HSE06 predicts that Eu3WO6(BO3) (space group P63) has a theoretical minimum vertical gap between the valence and conduction bands of 3.25 eV.
HSE06 predicts that C40H28N2NiO6 (space group P-1) has a theoretical minimum vertical gap between the valence and conduction bands of 2.18 eV.
HSE06 gives Ag₂MnCl₄ (space group I4̄2m) a theoretical minimum vertical gap between the valence and conduction bands of 3.66 eV.
HSE06 predicts that Al(SH)S (space group Cmc2₁) has a theoretical minimum vertical gap between the valence and conduction bands of 2.83 eV and a theoretical band gap including spin-orbit coupling of 2.83 eV.
HSE06 predicts that CsRbCdPb (space group P2₁/m) has a theoretical minimum vertical gap between the valence and conduction bands of 0.59 eV, a theoretical band gap including spin-orbit coupling of 0.48 eV and a theoretical lowest direct energy gap with spin–orbit effects of 0.72 eV.
r2SCAN+rVV10 predicts that RbAgTiTe3 (space group P21/m) has a theoretical minimum vertical gap between the valence and conduction bands of 0.17 eV and a theoretical band gap including spin-orbit coupling of 0.00 eV.
HSE06 gives Ac2Zr2O7 (space group Fd-3m) a theoretical minimum vertical gap between the valence and conduction bands of 5.74 eV, a theoretical band gap including spin-orbit coupling of 5.56 eV and a theoretical lowest direct energy gap with spin–orbit effects of 5.56 eV.
HSE06 predicts that cubic Cr₃B₇O₁₃Cl boracite has a theoretical minimum vertical gap between the valence and conduction bands of 4.62 eV.
HSE06 gives Ca₂HfMoO₆ (space group P2₁/c) a theoretical minimum vertical gap between the valence and conduction bands of 1.80 eV.
HSE06 predicts that Be₄H₇Br (space group Pmn2₁) has a theoretical minimum vertical gap between the valence and conduction bands of 6.55 eV and a theoretical band gap including spin-orbit coupling of 6.38 eV.
HSE06 predicts that BaFe₂GeN₂ (space group P2₁/m) has a theoretical minimum vertical gap between the valence and conduction bands of 0.51 eV.
r2SCAN gives magnesium dinitrate (Mg(NO₃)₂) (space group Pca2₁) a theoretical minimum vertical gap between the valence and conduction bands of 4.21 eV.
r2SCAN+U gives Sr₄LaMn₅O₁₃ (space group P2/m) a theoretical minimum vertical gap between the valence and conduction bands of 1.40 eV.
HSE06 gives potassium hafnium fluoride (K₂HfF₆) (space group Fm3̄m) a theoretical minimum vertical gap between the valence and conduction bands of 9.32 eV, a theoretical band gap including spin-orbit coupling of 9.31 eV and a theoretical lowest direct energy gap with spin–orbit effects of 9.31 eV.
r2SCAN gives Tl2Al2O(PO4)2 (space group P-1) a theoretical minimum vertical gap between the valence and conduction bands of 4.62 eV and a theoretical band gap including spin-orbit coupling of 4.11 eV.
HSE06 predicts that C₆H₁₆N₆O₁₀Zn (space group C2/c) has a theoretical minimum vertical gap between the valence and conduction bands of 5.20 eV and a theoretical band gap including spin-orbit coupling of 5.17 eV.
HSE06 gives gamma-magnesium dihydride a theoretical minimum vertical gap between the valence and conduction bands of 4.88 eV and a theoretical band gap including spin-orbit coupling of 4.73 eV.
HSE06 predicts that KAl₂(PO₄)₂(OH)·4H₂O (space group Pba2) has a theoretical minimum vertical gap between the valence and conduction bands of 6.92 eV and a theoretical band gap including spin-orbit coupling of 6.92 eV.
r2SCAN+rVV10 predicts that CH₆N₅NaO₃ (space group C2/c) has a theoretical minimum vertical gap between the valence and conduction bands of 3.93 eV.
HSE06 predicts that Li₂CeAgBi₂ (space group P3̄m1) has a theoretical minimum vertical gap between the valence and conduction bands of 0.60 eV.
HSE06 predicts that MgCdBr₄ (space group C2/m) has a theoretical minimum vertical gap between the valence and conduction bands of 4.48 eV and a theoretical band gap including spin-orbit coupling of 4.26 eV.
HSE06 gives KCr₃S₃ (space group P6₃/m) a theoretical minimum vertical gap between the valence and conduction bands of 1.87 eV.
HSE06 gives huntite-type yttrium chromium borate a theoretical minimum vertical gap between the valence and conduction bands of 4.90 eV.
r2SCAN+rVV10 gives BaAgBSe₃ (space group C2/m) a theoretical minimum vertical gap between the valence and conduction bands of 1.35 eV.